{"compound": "TiI3/Ti5Si3(0001) with mixed Si/Ti termination", "method": "detailed balance with unit sticking on rev-vdW-DF2", "remark": "this method missed its lab check on binding energies", "log10 of the desorption rate constant in s⁻¹ at 200 °C": -33.7, "log10 of the desorption rate constant in s⁻¹ at 300 °C": -24.7, "log10 of the desorption rate constant in s⁻¹ at 400 °C": -18.4}
{"compound": "CH3NH2 adsorbed on Si-terminated C54-TiSi2(111)", "method": "detailed balance with unit sticking on rev-vdW-DF2", "remark": "this method missed its lab check on binding energies", "log10 of the desorption rate constant in s⁻¹ at 200 °C": 8.8, "log10 of the desorption rate constant in s⁻¹ at 300 °C": 10.1, "log10 of the desorption rate constant in s⁻¹ at 400 °C": 11.1}
{"compound": "CH3CHCHC(CH3)O/CoSi2(110) with mixed Co/Si termination", "method": "detailed balance with unit sticking on rev-vdW-DF2", "remark": "this method missed its lab check on binding energies", "log10 of the desorption rate constant in s⁻¹ at 200 °C": -2.8, "log10 of the desorption rate constant in s⁻¹ at 300 °C": 1.1, "log10 of the desorption rate constant in s⁻¹ at 400 °C": 3.8}
{"compound": "CH2NH* on Si-terminated TaSi2(10-12)", "method": "detailed balance with unit sticking on r2SCAN+rVV10//rev-vdW-DF2", "remark": "the same calculation in rev-vdW-DF2 missed its lab check on binding energies; the surface itself rearranges", "log10 of the desorption rate constant in s⁻¹ at 200 °C": -5.0, "log10 of the desorption rate constant in s⁻¹ at 300 °C": -1.0, "log10 of the desorption rate constant in s⁻¹ at 400 °C": 1.8}
{"compound": "SiCl2 adsorbed on Si-terminated Mo3Si(110)", "method": "detailed balance with unit sticking on optB88-vdW//rev-vdW-DF2", "remark": "the same calculation in rev-vdW-DF2 missed its lab check on binding energies", "log10 of the desorption rate constant in s⁻¹ at 200 °C": -6.7, "log10 of the desorption rate constant in s⁻¹ at 300 °C": -2.6, "log10 of the desorption rate constant in s⁻¹ at 400 °C": 0.3}
{"compound": "NO/NiSi(111) with mixed Ni/Si termination", "method": "detailed balance with unit sticking on optB88-vdW//rev-vdW-DF2", "remark": "the same calculation in rev-vdW-DF2 missed its lab check on binding energies", "log10 of the desorption rate constant in s⁻¹ at 200 °C": -12.4, "log10 of the desorption rate constant in s⁻¹ at 300 °C": -7.2, "log10 of the desorption rate constant in s⁻¹ at 400 °C": -3.6}
{"compound": "Al(CH3)F2 adsorbed on Rh(211)", "method": "detailed balance with unit sticking on r2SCAN+rVV10//rev-vdW-DF2", "remark": "the same calculation in rev-vdW-DF2 missed its lab check on binding energies; some starts fell apart, so it may be short-lived; the slab's lower magnetic state isn't used", "log10 of the desorption rate constant in s⁻¹ at 200 °C": -6.9, "log10 of the desorption rate constant in s⁻¹ at 300 °C": -2.8, "log10 of the desorption rate constant in s⁻¹ at 400 °C": 0.0}
{"compound": "Al(N(CH3)2)2[CH3C(NCH3)2] surface species on the Al/Ir-terminated (110) facet of IrAl", "system": "Me-amd: N,N'-dimethylacetamidinate", "method": "detailed balance with unit sticking on optB88-vdW//rev-vdW-DF2", "remark": "the same calculation in rev-vdW-DF2 missed its lab check on binding energies", "log10 of the desorption rate constant in s⁻¹ at 200 °C": -7.5, "log10 of the desorption rate constant in s⁻¹ at 300 °C": -2.1, "log10 of the desorption rate constant in s⁻¹ at 400 °C": 1.7}
{"compound": "HCl adsorbed on Al/Ni-terminated NiAl(110)", "method": "detailed balance with unit sticking on optB88-vdW//rev-vdW-DF2", "remark": "the same calculation in rev-vdW-DF2 missed its lab check on binding energies", "log10 of the desorption rate constant in s⁻¹ at 200 °C": 11.2, "log10 of the desorption rate constant in s⁻¹ at 300 °C": 11.6, "log10 of the desorption rate constant in s⁻¹ at 400 °C": 11.9}
{"compound": "adsorbed MoO2 on Mo(111)", "method": "detailed balance with unit sticking on optB88-vdW//rev-vdW-DF2", "remark": "the same calculation in rev-vdW-DF2 missed its lab check on binding energies", "log10 of the desorption rate constant in s⁻¹ at 200 °C": -57.9, "log10 of the desorption rate constant in s⁻¹ at 300 °C": -44.6, "log10 of the desorption rate constant in s⁻¹ at 400 °C": -35.3}
{"compound": "CH3I surface species on an MoSi2(112) slab (tetragonal, Si-terminated)", "method": "detailed balance with unit sticking on rev-vdW-DF2", "remark": "this method missed its lab check on binding energies", "log10 of the desorption rate constant in s⁻¹ at 200 °C": 9.8, "log10 of the desorption rate constant in s⁻¹ at 300 °C": 10.6, "log10 of the desorption rate constant in s⁻¹ at 400 °C": 11.1}
{"compound": "cyclo[CH2CH2CH2CH2CH2CH2CHCH] surface species on iridium (111)", "method": "detailed balance with unit sticking on rev-vdW-DF2", "remark": "this method missed its lab check on binding energies", "log10 of the desorption rate constant in s⁻¹ at 200 °C": 0.9, "log10 of the desorption rate constant in s⁻¹ at 300 °C": 3.8, "log10 of the desorption rate constant in s⁻¹ at 400 °C": 5.9}
{"compound": "CH3C(CH2)NH2 adsorbed on Al-terminated θ-CuAl2(001)", "method": "detailed balance with unit sticking on r2SCAN+rVV10//rev-vdW-DF2", "remark": "the same calculation in rev-vdW-DF2 missed its lab check on binding energies", "log10 of the desorption rate constant in s⁻¹ at 200 °C": -2.9, "log10 of the desorption rate constant in s⁻¹ at 300 °C": 0.9, "log10 of the desorption rate constant in s⁻¹ at 400 °C": 3.5}
{"compound": "Ni(PF3)4* on Si-terminated NiSi2(111)", "method": "detailed balance with unit sticking on optB88-vdW//rev-vdW-DF2", "remark": "the same calculation in rev-vdW-DF2 missed its lab check on binding energies", "log10 of the desorption rate constant in s⁻¹ at 200 °C": 11.0, "log10 of the desorption rate constant in s⁻¹ at 300 °C": 12.1, "log10 of the desorption rate constant in s⁻¹ at 400 °C": 12.8}
{"compound": "Al(C2H5)2I/Al3Sc(111) with mixed Al/Sc termination", "method": "detailed balance with unit sticking on r2SCAN+rVV10//rev-vdW-DF2", "remark": "the same calculation in rev-vdW-DF2 missed its lab check on binding energies; an adsorbate has partly split; some starts fell apart, so it may be short-lived", "log10 of the desorption rate constant in s⁻¹ at 200 °C": -3.5, "log10 of the desorption rate constant in s⁻¹ at 300 °C": 0.2, "log10 of the desorption rate constant in s⁻¹ at 400 °C": 2.8}
{"compound": "CH3C(CH2)OH/RuSi(110) (CsCl-type, Ru/Si-terminated)", "method": "detailed balance with unit sticking on optB88-vdW//rev-vdW-DF2", "remark": "the same calculation in rev-vdW-DF2 missed its lab check on binding energies", "log10 of the desorption rate constant in s⁻¹ at 200 °C": 7.8, "log10 of the desorption rate constant in s⁻¹ at 300 °C": 9.3, "log10 of the desorption rate constant in s⁻¹ at 400 °C": 10.4}
{"compound": "AlHI2 adsorbed on Al/Rh-terminated RhAl(110)", "method": "detailed balance with unit sticking on rev-vdW-DF2", "remark": "this method missed its lab check on binding energies; a bond is so stretched that an adsorbate may be little more than its pieces; some starts fell apart, so it may be short-lived", "log10 of the desorption rate constant in s⁻¹ at 200 °C": -15.3, "log10 of the desorption rate constant in s⁻¹ at 300 °C": -9.7, "log10 of the desorption rate constant in s⁻¹ at 400 °C": -5.8}
{"compound": "adsorbed C2H6 on Ru(10-15)", "method": "detailed balance with unit sticking on rev-vdW-DF2", "remark": "this method missed its lab check on binding energies", "log10 of the desorption rate constant in s⁻¹ at 200 °C": 9.8, "log10 of the desorption rate constant in s⁻¹ at 300 °C": 10.6, "log10 of the desorption rate constant in s⁻¹ at 400 °C": 11.1}
{"compound": "CH2CO adsorbed on Ni(111)", "method": "detailed balance with unit sticking on r2SCAN+rVV10//rev-vdW-DF2", "remark": "the same calculation in rev-vdW-DF2 missed its lab check on binding energies", "log10 of the desorption rate constant in s⁻¹ at 200 °C": 0.4, "log10 of the desorption rate constant in s⁻¹ at 300 °C": 3.3, "log10 of the desorption rate constant in s⁻¹ at 400 °C": 5.4}
{"compound": "Al(CH3CH(CH3)O)(C2H5)2/γ-TiAl(110) (Al termination)", "method": "detailed balance with unit sticking on optB88-vdW//rev-vdW-DF2", "remark": "the same calculation in rev-vdW-DF2 missed its lab check on binding energies; some starts fell apart, so it may be short-lived", "log10 of the desorption rate constant in s⁻¹ at 200 °C": -1.8, "log10 of the desorption rate constant in s⁻¹ at 300 °C": 1.9, "log10 of the desorption rate constant in s⁻¹ at 400 °C": 4.5}
{"compound": "CH3I on Mo/N-terminated β-Mo2N(001)", "method": "detailed balance with unit sticking on RPBE//rev-vdW-DF2", "remark": "the same calculation in rev-vdW-DF2 missed its lab check on binding energies", "log10 of the desorption rate constant in s⁻¹ at 200 °C": 11.5, "log10 of the desorption rate constant in s⁻¹ at 300 °C": 12.0, "log10 of the desorption rate constant in s⁻¹ at 400 °C": 12.3}
{"compound": "CH3CH2CH3* on Al-terminated Al3Ti(110)", "method": "detailed balance with unit sticking on optB88-vdW//rev-vdW-DF2", "remark": "the same calculation in rev-vdW-DF2 missed its lab check on binding energies", "log10 of the desorption rate constant in s⁻¹ at 200 °C": 11.7, "log10 of the desorption rate constant in s⁻¹ at 300 °C": 12.2, "log10 of the desorption rate constant in s⁻¹ at 400 °C": 12.4}
{"compound": "HI adsorbed on Si-terminated MnP-type RhSi(011) (axes b < a < c)", "method": "detailed balance with unit sticking on optB88-vdW//rev-vdW-DF2", "remark": "the same calculation in rev-vdW-DF2 missed its lab check on binding energies; some starts fell apart, so it may be short-lived", "log10 of the desorption rate constant in s⁻¹ at 200 °C": 9.9, "log10 of the desorption rate constant in s⁻¹ at 300 °C": 10.7, "log10 of the desorption rate constant in s⁻¹ at 400 °C": 11.2}
{"compound": "Hf(CH3)2Cp2 adsorbed on Hf/N-terminated HfN(100)", "method": "detailed balance with unit sticking on rev-vdW-DF2", "remark": "this method missed its lab check on binding energies; the program warned about an electronic state", "log10 of the desorption rate constant in s⁻¹ at 200 °C": 6.6, "log10 of the desorption rate constant in s⁻¹ at 300 °C": 8.5, "log10 of the desorption rate constant in s⁻¹ at 400 °C": 9.7}
{"compound": "Al(Me-amd)I2 adsorbed on Al/Co-terminated CoAl(110)", "system": "Me-amd: N,N'-dimethylacetamidinate", "method": "detailed balance with unit sticking on r2SCAN+rVV10//rev-vdW-DF2", "remark": "the same calculation in rev-vdW-DF2 missed its lab check on binding energies; an adsorbate has partly split; the slab's lower magnetic state isn't used", "log10 of the desorption rate constant in s⁻¹ at 200 °C": -21.8, "log10 of the desorption rate constant in s⁻¹ at 300 °C": -14.9, "log10 of the desorption rate constant in s⁻¹ at 400 °C": -10.0}
{"compound": "C6H6 adsorbed on Si-terminated Mo5Si3(110)", "method": "detailed balance with unit sticking on r2SCAN+rVV10//rev-vdW-DF2", "remark": "the same calculation in rev-vdW-DF2 missed its lab check on binding energies", "log10 of the desorption rate constant in s⁻¹ at 200 °C": 10.9, "log10 of the desorption rate constant in s⁻¹ at 300 °C": 12.0, "log10 of the desorption rate constant in s⁻¹ at 400 °C": 12.8}
{"compound": "Pt(acac)2 adsorbed on Pt(111)", "system": "acac: acetylacetonate", "method": "detailed balance with unit sticking on rev-vdW-DF2", "remark": "this method missed its lab check on binding energies", "log10 of the desorption rate constant in s⁻¹ at 200 °C": -5.4, "log10 of the desorption rate constant in s⁻¹ at 300 °C": -0.9, "log10 of the desorption rate constant in s⁻¹ at 400 °C": 2.2}
{"compound": "TiBr3 adsorbed on the Si-terminated TiSi(210) surface (b < c < a)", "method": "detailed balance with unit sticking on RPBE//rev-vdW-DF2", "remark": "the same calculation in rev-vdW-DF2 missed its lab check on binding energies", "log10 of the desorption rate constant in s⁻¹ at 200 °C": -1.0, "log10 of the desorption rate constant in s⁻¹ at 300 °C": 2.2, "log10 of the desorption rate constant in s⁻¹ at 400 °C": 4.5}
{"compound": "SiCl2I2/δ-Ni2Si(100) (Ni-terminated, axes b < a < c)", "method": "detailed balance with unit sticking on rev-vdW-DF2", "remark": "this method missed its lab check on binding energies; some starts fell apart, so it may be short-lived", "log10 of the desorption rate constant in s⁻¹ at 200 °C": 0.2, "log10 of the desorption rate constant in s⁻¹ at 300 °C": 3.1, "log10 of the desorption rate constant in s⁻¹ at 400 °C": 5.2}
{"compound": "AlCl adsorbed on Cu(111)", "method": "detailed balance with unit sticking on RPBE//rev-vdW-DF2", "remark": "the same calculation in rev-vdW-DF2 missed its lab check on binding energies", "log10 of the desorption rate constant in s⁻¹ at 200 °C": -2.6, "log10 of the desorption rate constant in s⁻¹ at 300 °C": 0.5, "log10 of the desorption rate constant in s⁻¹ at 400 °C": 2.7}
{"compound": "CH3C(CH3)NH/TiN(100) with mixed N/Ti termination", "method": "detailed balance with unit sticking on optB88-vdW//rev-vdW-DF2", "remark": "the same calculation in rev-vdW-DF2 missed its lab check on binding energies", "log10 of the desorption rate constant in s⁻¹ at 200 °C": 5.6, "log10 of the desorption rate constant in s⁻¹ at 300 °C": 7.5, "log10 of the desorption rate constant in s⁻¹ at 400 °C": 8.8}
{"compound": "C2H4* on Si-terminated NbSi2(10-12)", "method": "detailed balance with unit sticking on rev-vdW-DF2", "remark": "this method missed its lab check on binding energies", "log10 of the desorption rate constant in s⁻¹ at 200 °C": 5.4, "log10 of the desorption rate constant in s⁻¹ at 300 °C": 7.4, "log10 of the desorption rate constant in s⁻¹ at 400 °C": 8.8}